Crystal & Symmetry & Case & Theory & Nearest-neighbour distance d$_{NN}$ of Be (neighbour: N), charge -1 [Å] & Distance of the Be atom from the lattice site, charge -1 [Å] & Nearest-neighbour distance d$_{NN}$ of Be (neighbour: N), charge -2 [Å] & Distance of the Be atom from the lattice site, charge -2 [Å] \\
\hline
CN$_4$Si$_2$ & Aea2, #41 & Be$_{Si}$ & r2SCAN meta-GGA & 1.69 & 0.13 & 1.69 & 0.02 \\